Formula; Space group; Case; Theory; Remark; Result
MgCdSSe; R3m, rhombohedral; -; LDA; -; hole eff. mass (directional harmonic avg.) 0.377 m0
TiSiO4; C2; -; PBE; -; hole eff. mass (directional harmonic avg.) 1.686 m0
GeSi2N4; Pm; +0.8% biaxial strain in the (001) plane; PBE; -; "hole eff. mass (directional harmonic avg.) 1.150 m0; E(ε) − E(0) 1.705 meV per atom; mean in-plane normal stress in the tension-positive convention 3.149 GPa"
Mg5S3Se2; R3m; -; PBE; -; hole eff. mass (directional harmonic avg.) 0.759 m0
BiSbSe3; -; sheet; PBE+D3(BJ); -; hole eff. mass (directional harmonic avg.) 0.658 m0
Mg₂BVO₆; R3, rhombohedral; -; PBEsol; doubtful; hole eff. mass (directional harmonic avg.) 2.538 m0
Ga3ScAl2N6; P31m; +1% biaxial strain in the (0001) plane; SCAN; -; hole eff. mass (directional harmonic avg.) 1.034 m0
BaTi₂SnO₆ (barium titanium tin oxide); P4/mmm, tetragonal; -; PW91; -; hole eff. mass (directional harmonic avg.) 0.489 m0
YInOSe; R3m, rhombohedral; -; PBEsol; -; hole eff. mass (directional harmonic avg.) 0.445 m0
PbGe₂SiO₈; C2, monoclinic; keeping the SnGe₂SiO₈ lattice; PBE; doubtful; hole eff. mass (directional harmonic avg.) 4.149 m0
NaNbO₃ (sodium niobium oxide); Amm2, orthorhombic; -2% uniaxial deformation along [010]; PBEsol; doubtful; hole eff. mass (directional harmonic avg.) 1.612 m0
In₂Hf₂O₇ (indium hafnium oxide); C2/m, monoclinic; -; PBEsol; doubtful; hole eff. mass (directional harmonic avg.) 2.565 m0
ordered Sn₀.₅Ge₀.₅O; Cmc2₁, orthorhombic; -; optB88-vdW; -; hole eff. mass (directional harmonic avg.) 1.228 m0
BiSbGa₂Te₆; -; 2D sheet, +6% in-plane biaxial strain; GLLB-SC; -; hole eff. mass (directional harmonic avg.) 0.563 m0
LaBiAl2O6; I-42m; -; LDA; doubtful; hole eff. mass (directional harmonic avg.) 1.343 m0
TiSnS4; I-4; -; r2SCAN; -; "hole eff. mass (directional harmonic avg.) 0.952 m0; shear modulus (VRH average) 10.19 GPa; Young's modulus (Voigt–Reuss–Hill average) 25.00 GPa; elastic stiffness c11 24.37 GPa; elastic stiffness c12 2.83 GPa"